{"formula": "Ti2V2O9", "sg": "C2/m", "case": "(001) facet", "xc": "HSE06, as a correction to r2SCAN+rVV10", "ionisation energy by HSE06 [eV]": 9.88, "electron affinity by HSE06 at the most stable face [eV]": 6.56}
{"formula": "LiAsTeO6", "sg": "P312", "case": "(0001) surface", "xc": "HSE06, with the vacuum from r2SCAN+rVV10", "ionisation energy by HSE06 [eV]": 8.75, "electron affinity by HSE06 at the most stable face [eV]": 4.02}
{"formula": "CrTe3O12", "sg": "P21", "case": "(001) surface", "xc": "HSE06, as a correction to r2SCAN+rVV10", "ionisation energy by HSE06 [eV]": 10.00, "electron affinity by HSE06 at the most stable face [eV]": 7.13}
{"formula": "bismuthyl nitrate", "sg": "Pcca", "case": "(010) facet", "xc": "HSE06, as a correction to r2SCAN+rVV10", "ionisation energy by HSE06 [eV]": 9.51, "electron affinity by HSE06 at the most stable face [eV]": 5.39}